HSE run on (11-20) Na2ZrTeO6 surface (No. 148), film thickness 11.1 Å (remark: doubtful: two programs disagree under PBEsol) finished: shortest interatomic distance = 1.824 Å
GGA-PBEsol run on YLuF6 (No. 225), neutral F vacancy (V_{F}), 32-atom cell, chemical potentials of the pure elements finished: E_form = 6.66 eV
GGA-PBEsol run on La2PdSi3 (No. 191), neutral Pd vacancy (V_{Pd}), cell size N_atoms = 24 finished: electronic DOS in a window of about ±0.4 eV centered on the Fermi energy = 0.477 states/eV per atom
WC run on FePd2Zn (P4/mmm), (110) surface, 7.8 Å film finished: electronic DOS in a window of about ±0.2 eV centered on the Fermi energy = 0.649 states/eV per atom, spin polarization near the Fermi level = -61.37 %, maximum site-projected spin moment = 3.261 μ_B
PET-OMat-S (machine-learned potential) run on Ti6RuFe (No. 139) (remark: without LO-TO splitting) finished: highest-frequency Γ mode without LO–TO splitting = 303 cm-1
HSE run on ordered Hf0.5Ti0.5GeO4 (No. 47), substitutional N impurity at the O site (N_{O}) (next to 2 Ge and 1 Ti), site fraction 1/32 finished: unit-cell parameter a = 2.972 Å, b = 6.449 Å, lattice parameter c = 6.548 Å, mean dopant–neighbour distance over the 3 closest atoms = 2.018 Å, atomic volume change ΔΩ/Ω_0 = 0.562 %
r²SCAN run on ScHf2Pt9 (P4/mmm), Y substituting for Hf, 1 in 8 finished: substitution energy E_sub = 0.35 eV
r²SCAN run on (11-20) Ta4C2SbAs surface (No. 187), film thickness 6.6 Å finished: electronic DOS in a window of about ±0.2 eV centered on the Fermi energy = 0.522 states/eV per atom
LDA run on FeNiTe, nanosheet finished: work function φ = 4.12 eV
TM run on SrAgBi (F-43m), (110) surface, 10.0 Å film finished: ionization potential (IP) = 3.72 eV
HSE03 run on (100) BaMnFeAs2 surface (No. 119), film thickness 7.9 Å finished: work function φ = 3.72 eV
LDA run on (100) NpCu2Ge2 surface (No. 139), film thickness 8.0 Å finished: net magnetic moment μ = 0.84 Bohr magnetons per atom